Simulation summary

We ran r²SCAN+D3(BJ) on Ba$_2$CuO$_2$Te in No. 123 and found that its DOS within ~0.4 eV of E$_F$ is 0.300 states/eV per atom.
We ran DFT-r2SCAN on N$_3$NbTaZr in No. 156 and found that its cell volume per atom is 11 Å3/atom.